Simulation summary

1. SnSc$_3$ (space group P6$_3$/mmc): r2SCAN largest atomic moment 0.57 μB, magnetisation 0.30 T, size of the spin polarisation at Fermi level 22 %, lead of parallel spins over the best other order 24 meV per magnetic atom
2. NiCo$_2$Ge$_3$ (space group P2$_1$2$_1$2$_1$): r2SCAN (remark: the magnetic order is undecided) largest atomic moment 0.39 μB, magnetisation 0.00 T, size of the spin polarisation at Fermi level 0.00 %, lead of parallel spins over the best other order -2 meV per magnetic atom